When the reaction HfCpCl3 → C5H4Cl3Hf* + H* (by C-H scission; HfCpCl3 = trichloro(cyclopentadienyl)hafnium) at a full inhibitor layer of aniline (bound by aniline → C6H6N* + ½ H2; 1.9 per nm²) on bare Ru(0001) (1.57 nm² cell, gas at 10 Pa) is calculated with transition-state theory on r2SCAN+rVV10 (remark: not checked against measurements; with estimated vibrations), the E_a(from adsorbed state, 250 °C) in the Arrhenius rate law is 1.01 eV, the lg(A/s⁻¹) for the forward reaction of the adsorbed reactant, T = 250 °C is 13.3, the log k (base 10, k in s⁻¹) for the surface reaction from the adsorbed state at 250 °C is 3.6, the common logarithm of the rate coefficient for the reverse process (per second) at 250 °C is 7.5 and the log10 of the reaction probability per impingement at T = 250 °C is 0.0.

When a surface Co atom (bonded to H and 7 Si; 0.6 Å below the adsorbate-free surface's top heavy atom) beside reacted SiH2(NHtBu)2 (split into C8H21N2Si (on Co and Si) and H (on Co and Si)) on pristine CoSi2(111) terminated by a complete Si–Co–Si triple layer (areal coverage of 0.91 per square nanometer) is calculated with r2SCAN+rVV10 (remark: other products may be lower), the bonded Co–H distance is 1.60 Å, the shortest Co–Si bond length is 2.23 Å and the largest bond length d(Co–Si) is 2.38 Å.